[r2SCAN+rVV10] K₂CeThTe₄ (P2/m, No. 10): average volume per atom = 36.8 Å³/atom
[r2SCAN+rVV10] RbPuSnCl₆ (P312, No. 149): average volume per atom = 34.0 Å³/atom
[r²SCAN] Cr₇Mn (R3̄m, No. 166): average volume per atom = 13.2 Å³/atom
[r2SCAN+rVV10] Ba(NH₃)₂Se₂ (P1̄, No. 2): average volume per atom = 14.1 Å³/atom
[r²SCAN] V₁₂AuGa₃ (Pmmm, No. 47): average volume per atom = 14.0 Å³/atom
[r2SCAN+rVV10] BiIrCl₆ (C2, No. 5): average volume per atom = 26.5 Å³/atom
[r²SCAN] Cu₂AuGeSe₄ (I4̄2m, No. 121): average volume per atom = 22.3 Å³/atom
[r2SCAN+rVV10] C₁₅H₁₀F₃NO₂ (P2₁, No. 4): average volume per atom = 9.5 Å³/atom
[r²SCAN] Ca₂Mg₂Pd₁₅ (R3̄m, No. 166): average volume per atom = 17.1 Å³/atom
[r2SCAN+rVV10] C₃₂H₃₆Al₂Cl₂CrN₂S₂ (P1̄, No. 2): average volume per atom = 10.3 Å³/atom
[r²SCAN] ErCrO₄(OH) (P2₁/c, No. 14): average volume per atom = 11.6 Å³/atom
[r2SCAN+rVV10] RbFeCrTe₃ (P2₁/m, No. 11): average volume per atom = 29.9 Å³/atom
[r²SCAN] Ba₂Pt₄Zn₃Ge (P4̄m2, No. 115): average volume per atom = 20.8 Å³/atom
[r²SCAN] CoRuGa₂ (P4/mmm, No. 123): average volume per atom = 12.7 Å³/atom
[r²SCAN] Li₄HoTm₃S₈ (R3̄m, No. 166): average volume per atom = 19.8 Å³/atom
[r²SCAN] MgAu₂Ga₃ (Immm, No. 71): average volume per atom = 18.2 Å³/atom
[r²SCAN] YZr3F15 (P-1): average volume per atom = 13.2 Å³/atom
[r²SCAN] Y₆P₂TeSe₃ (C2/m, No. 12): average volume per atom = 24.6 Å³/atom
[r²SCAN] NdCrB₄ (Pbam, No. 55): average volume per atom = 10.5 Å³/atom
[r²SCAN] Ba2Mg3Zn (R-3m): average volume per atom = 31.7 Å³/atom
[r²SCAN] FeNiRh₄Ga₂ (P4/mmm, No. 123): average volume per atom = 13.2 Å³/atom
[r2SCAN+U] Ni4Ta2O9 (P-3c1): average volume per atom = 10.6 Å³/atom
[r²SCAN] La2MnPd3P4 (P-4m2): average volume per atom = 18.1 Å³/atom
[r²SCAN] CuAuS (Cmcm, No. 63): average volume per atom = 20.6 Å³/atom
[r²SCAN] VIrGe (F-43m): average volume per atom = 16.2 Å³/atom
[r2SCAN+U+rVV10] K₂Mn₃I₈ (C2/m, No. 12): average volume per atom = 38.9 Å³/atom
[r²SCAN] Nb₃AuSn (P2₁/m, No. 11): average volume per atom = 18.5 Å³/atom
[r²SCAN] Y₆Mg₂₃Pt (Fm3̄m, No. 225): average volume per atom = 24.5 Å³/atom
[r²SCAN] Tl2InNpO6 (Fm-3m): average volume per atom = 15.0 Å³/atom
[r²SCAN] Zr₂AuZn (I4/mmm, No. 139): average volume per atom = 19.0 Å³/atom
[r²SCAN] Cu₂AlSe₂S (Cc, No. 9): average volume per atom = 20.1 Å³/atom
[r²SCAN] Sc₈C₃S₄F (R3̄m, No. 166): average volume per atom = 15.2 Å³/atom